Calculated properties

With TASK on r2SCAN+rVV10 geometries, we obtain for a shorted capacitor of polar (Pca21) Hf0.5Zr0.5O2 (001) between Mo(110) electrodes (8 cation planes thick, ordered alloy, bcc Mo strained to fit the film, abrupt single-domain model, polarization counted from cubic fluorite, with Al in place of all the outermost cations and 1/2 O removed for each outermost cation at its top interface, at the bottom electrode) (remark: the same calculation in r2SCAN+rVV10 missed its lab check; includes any change in the interface's bonding) an n-type Schottky barrier for P away from the electrode relative to P toward it of 0.06 eV.
Calculations on the short-circuited TiN(111)/Pca2_1-Hf0.5Zr0.5O2(001)/TiN(111) heterostructure with each electrode terminated by its Ti plane (ordered alloy, 8 cation layers thick, TiN (NaCl structure) strained to the film's in-plane lattice, single-domain state, abrupt interfaces, polarization zero at cubic fluorite) with PBEsol on r2SCAN+rVV10 geometries (remark: the same calculation in r2SCAN+rVV10 missed its lab check; includes any change in the interface's bonding) yield an n-type Schottky barrier for P away from the electrode relative to P toward it of 0.27 eV.
Calculations on a shorted metal-ferroelectric-metal structure of Pca2_1 Hf0.5Zr0.5O2(001) with W(110) as top and bottom electrodes (8 cation planes thick, ordered alloy, bcc W strained to fit the film, abrupt single-domain model, polarization counted from cubic fluorite, with 1 O removed for each outermost cation at its top interface, at the bottom electrode) with PBEsol with a finer k-mesh on r2SCAN+rVV10 geometries (remark: the same calculation in r2SCAN+rVV10 missed its lab check; includes any change in the interface's bonding) yield an n-type Schottky barrier for P away from the electrode relative to P toward it of -0.47 eV.
Calculations on a shorted capacitor of polar (Pca21) Hf0.5Zr0.5O2 (111) between Ru(0001) electrodes (6 cation planes thick, ordered alloy, hcp Ru strained to fit the film, abrupt single-domain model, polarization counted from cubic fluorite, with Nb in place of all the outermost cations and 1/2 O added for each outermost cation at its top interface, at the top electrode) with r2SCAN+rVV10 (remark: this method missed its lab check; includes any change in the interface's bonding) yield an n-type Schottky barrier for P away from the electrode relative to P toward it of -0.41 eV, a change in electron barrier height on polarisation reversal (away from the electrode minus towards it, rescaled to a thick film) of -0.35 eV and a λ_eff of -0.049 Å.
With PBEsol on r2SCAN+rVV10 geometries, we obtain for a shorted capacitor of wurtzite Al0.67Sc0.33N (0001) between Pt(001) electrodes (8 cation planes thick, ordered alloy with zigzag chains of the rarer cation, fcc Pt strained to fit the film, abrupt single-domain model) (remark: the same calculation in r2SCAN+rVV10 missed its lab check; the electrode is strained by up to 5.8%; includes any change in the interface's bonding) an n-type Schottky barrier for P away from the electrode relative to P toward it of -0.19 eV.
Calculations on a tetragonal PbTiO3(001) thin film (space group P4mm) with platinum (001) top and bottom electrodes shorted together (9 cation planes thick, ending in PbO, fcc Pt strained to fit the film, abrupt single-domain model) with r2SCAN+rVV10 (remark: this method missed its lab check; the film is so thin that its interfaces distort its middle; includes any change in the interface's bonding) yield an n-type Schottky barrier for P away from the electrode relative to P toward it of 0.26 eV, a change in electron barrier height on polarisation reversal (away from the electrode minus towards it, rescaled to a thick film) of 0.29 eV and a λ_eff of 0.014 Å.
With r2SCAN+rVV10, we obtain for tetragonal-phase (P4mm) BaTiO3(001) with SrO-terminated SrRuO3(001) top and bottom contacts shorted together (abrupt interfaces, cubic-phase perovskite SrRuO3 strained to match a single-domain, TiO2-terminated film of 25 cation planes) (remark: this method missed its lab check; a band edge is near the Fermi level in r2SCAN+rVV10, so carriers may spill into the film; includes any change in the interface's bonding) an n-type Schottky barrier for P away from the electrode relative to P toward it of 0.91 eV, a change in electron barrier height on polarisation reversal (away from the electrode minus towards it, rescaled to a thick film) of 1.21 eV and a λ_eff of 0.155 Å.